DFT results

harmonic transition-state theory on rev-vdW-DF2 run on Ru(acac)2(CO)₂* → Ru(CH₃C(O)CHC(CH₂)O)(acac)(CO)₂* + H* on Ru(0001) with 5.0 CH₃ nm⁻² preadsorbed, 1.59 nm² cell, acac: acetylacetonate (remark: this method missed its lab check on clean surfaces' barriers; may be too fast, as any rise to the separated fragments isn't counted) finished: log10 of the forward rate constant in s⁻¹ at 200 °C = 12.1, log10 of the forward rate constant in s⁻¹ at 300 °C = 12.2, log10 of the forward rate constant in s⁻¹ at 400 °C = 12.3
harmonic transition-state theory on rev-vdW-DF2 run on reaction Al(N(CH3)2)2I* → Al(N(CH3)2)I* + N(CH3)2* on Al/Cu-terminated θ-CuAl2(101) (remark: this method missed its lab check on barriers) finished: log10 of the forward rate constant in s⁻¹ at 200 °C = 7.5, log10 of the forward rate constant in s⁻¹ at 300 °C = 8.6, log10 of the forward rate constant in s⁻¹ at 400 °C = 9.5, log10 kb (s⁻¹ per site, unit coverages) at 300 °C = 8.5, log10 of the reactive uptake coefficient per gas-surface collision at T = 300 °C = 0.0
harmonic transition-state theory on r2SCAN+rVV10//rev-vdW-DF2 run on CHCHCHCCHCH* → CHCHCCHCCH* + H* on Rh(100) (remark: the same calculation in rev-vdW-DF2 missed its lab check on barriers) finished: log10 of the forward rate constant in s⁻¹ at 200 °C = 8.4, log10 of the forward rate constant in s⁻¹ at 300 °C = 9.2, log10 of the forward rate constant in s⁻¹ at 400 °C = 9.8, log10 kb (s⁻¹ per site, unit coverages) at 300 °C = 4.6
harmonic transition-state theory on rev-vdW-DF2 run on reaction Hf(HN(CH3)2)(N(CH3)2)CpN* → Hf(N(CH3)2)CpN* + HN(CH3)2* on Hf/N-terminated HfN(100) (remark: this method missed its lab check on barriers; the barrier may be far too high, as the path may not begin at the reactant's lowest pose; no saddle, as the path falls straight to the products) finished: log10 of the forward rate constant in s⁻¹ at 200 °C = 3.8, log10 of the forward rate constant in s⁻¹ at 300 °C = 5.5, log10 of the forward rate constant in s⁻¹ at 400 °C = 6.7, log10 kb (s⁻¹ per site, unit coverages) at 300 °C = 1.9
harmonic transition-state theory on r2SCAN+rVV10//rev-vdW-DF2 run on the reaction HCOOH* → CHOH* + O* on Mo(110) precovered with 1.7 (CH3)3CN per nm², 1.75 nm² cell (remark: the same calculation in rev-vdW-DF2 missed its lab check on clean surfaces' barriers) finished: log10 of the forward rate constant in s⁻¹ at 200 °C = 8.9, log10 of the forward rate constant in s⁻¹ at 300 °C = 9.7, log10 of the forward rate constant in s⁻¹ at 400 °C = 10.2, log10 kb (s⁻¹ per site, unit coverages) at 300 °C = -2.9
harmonic transition-state theory on r2SCAN+rVV10//rev-vdW-DF2 run on reaction MoI₄(a) + H(a) → MoI₃(a) + HI(a) on Si-terminated (112) tetragonal MoSi₂ precovered to 7.3 H per nm², 1.24 nm² cell (remark: the same calculation in rev-vdW-DF2 missed its lab check on clean surfaces' barriers; the surface itself rearranges; the layer rearranges into a higher form than its reference, and a lower one may exist; it may split as it lands; only an estimate, as no saddle converged; may be too fast, as any rise to the separated fragments isn't counted) finished: log10 of the forward rate coefficient in s⁻¹ per surface site at 200 °C, for unit coverages of the reactants = -9.3, log10 of the forward rate coefficient in s⁻¹ per surface site at 300 °C, for unit coverages of the reactants = -5.5, log10 of the forward rate coefficient in s⁻¹ per surface site at 400 °C, for unit coverages of the reactants = -2.7
harmonic transition-state theory on RPBE//rev-vdW-DF2 run on Ir(acac)(CO)₂* = Ir(CO)₂* + acac* on Ir(211) (O precoverage 7.7 nm⁻²), 1.82 nm² cell, acac: acetylacetonate (remark: an adsorbed state may be short-lived; it may split as it lands; may be too fast, as any rise to the separated fragments isn't counted; the reactant is unbound in this method, so this means little) finished: log10 of the forward rate constant in s⁻¹ at 200 °C = 7.6, log10 of the forward rate constant in s⁻¹ at 300 °C = 8.6, log10 of the forward rate constant in s⁻¹ at 400 °C = 9.4
harmonic transition-state theory on rev-vdW-DF2 run on the reaction Al(N(CH3)2)3* → Al(N(CH3)2)2* + N(CH3)2* on Al/Ni-terminated NiAl(110) precovered with 3.0 (EtCp) per nm², 1.64 nm² cell (remark: this method missed its lab check on clean surfaces' barriers; it may split as it lands; the layer rearranges into a higher form than its reference, and a lower one may exist; may be too fast, as any rise to the separated fragments isn't counted) finished: log10 of the forward rate constant in s⁻¹ at 200 °C = -13.3, log10 of the forward rate constant in s⁻¹ at 300 °C = -9.4, log10 of the forward rate constant in s⁻¹ at 400 °C = -6.7
harmonic transition-state theory on optB88-vdW//rev-vdW-DF2 run on MoOCl₄* → MoCl₄* + O* on Mo₃Si(110), Si-terminated, 3.0 N(CH₃)₂ nm⁻² precoverage, 1.35 nm² cell (remark: the same calculation in rev-vdW-DF2 missed its lab check on clean surfaces' barriers; the barrier may be too high, as the path starts above the reactants' lowest state; the saddle has no imaginary mode on a rigid slab; the layer rearranges into a higher form than its reference, and a lower one may exist; may be too fast, as any rise to the separated fragments isn't counted) finished: log10 of the forward rate constant in s⁻¹ at 200 °C = 7.8, log10 of the forward rate constant in s⁻¹ at 300 °C = 8.7, log10 of the forward rate constant in s⁻¹ at 400 °C = 9.4, base-10 logarithm of the reaction probability per incident gas molecule at 300 °C, if not blocked by the layer = 0.0
harmonic transition-state theory on RPBE//rev-vdW-DF2 run on the reaction CH3CH* → CH2CH* + H* on Si-terminated HfSi(210) (axes b < c < a) finished: log10 of the forward rate constant in s⁻¹ at 200 °C = 5.4, log10 of the forward rate constant in s⁻¹ at 300 °C = 6.8, log10 of the forward rate constant in s⁻¹ at 400 °C = 7.7, log10 kb (s⁻¹ per site, unit coverages) at 300 °C = 9.8
harmonic transition-state theory on r2SCAN+rVV10//rev-vdW-DF2 run on reaction Al(N(CH3)2)2(CH3O)* → Al(N(CH3)2)2* + CH3O* on Al-terminated D023-ZrAl3(110) (remark: the same calculation in rev-vdW-DF2 missed its lab check on barriers) finished: log10 of the forward rate constant in s⁻¹ at 200 °C = 4.8, log10 of the forward rate constant in s⁻¹ at 300 °C = 6.4, log10 of the forward rate constant in s⁻¹ at 400 °C = 7.5, log10 kb (s⁻¹ per site, unit coverages) at 300 °C = 6.4, log10 of the reactive uptake coefficient per gas-surface collision at T = 300 °C = 0.0
harmonic transition-state theory on RPBE//rev-vdW-DF2 run on reaction Co(tmeda)Cl2* → CoCl2* + tmeda* on Co/Si-terminated CoSi(100) precovered with 5.1 CH3 per nm², 1.56 nm² cell, tmeda: tetramethylethylenediamine (remark: no saddle was found on the path; may be too fast, as any rise to the separated fragments isn't counted; the reactant is unbound in this method, so this means little) finished: log10 of the forward rate constant in s⁻¹ at 200 °C = 13.0, log10 of the forward rate constant in s⁻¹ at 300 °C = 13.1, log10 of the forward rate constant in s⁻¹ at 400 °C = 13.1
harmonic transition-state theory on RPBE//rev-vdW-DF2 run on reaction Ti(CH3)2Cp2* + H* → Ti(CH3)Cp2* + CH4* on Si-terminated C54-TiSi2(111) precovered with 13.2 H per nm², 1.82 nm² cell (remark: the surface itself rearranges; the layer rearranges into a lower form than its reference; the layer has a lower arrangement that the search missed; the search may have missed a lower arrangement of the layer; may include a further rebuilding of the surface; only an estimate, as no saddle converged; may be too fast, as any rise to the separated fragments isn't counted) finished: log10 of the forward rate coefficient in s⁻¹ per surface site at 200 °C, for unit coverages of the reactants = 1.3, log10 of the forward rate coefficient in s⁻¹ per surface site at 300 °C, for unit coverages of the reactants = 3.3, log10 of the forward rate coefficient in s⁻¹ per surface site at 400 °C, for unit coverages of the reactants = 4.7
harmonic transition-state theory on r2SCAN+rVV10//rev-vdW-DF2 run on reaction TaCp2(NH)* → TaCp2N* + H* on N-terminated ε-TaN(10-11) (remark: the same calculation in rev-vdW-DF2 missed its lab check on barriers) finished: log10 of the forward rate constant in s⁻¹ at 200 °C = -1.3, log10 of the forward rate constant in s⁻¹ at 300 °C = 1.3, log10 of the forward rate constant in s⁻¹ at 400 °C = 3.1
harmonic transition-state theory on r2SCAN+rVV10//rev-vdW-DF2 run on the reaction Si3H8* → SiH3SiH2SiH2* + H* on Si-terminated IrSi(011) (axes b < a < c) precovered with 8.9 Cl per nm², 1.57 nm² cell (remark: the same calculation in rev-vdW-DF2 missed its lab check on clean surfaces' barriers; the saddle has no imaginary mode on a rigid slab; DFT didn't follow the whole path) finished: log10 of the forward rate constant in s⁻¹ at 200 °C = 7.6, log10 of the forward rate constant in s⁻¹ at 300 °C = 8.1, log10 of the forward rate constant in s⁻¹ at 400 °C = 8.4, log10 kb (s⁻¹ per site, unit coverages) at 300 °C = -4.6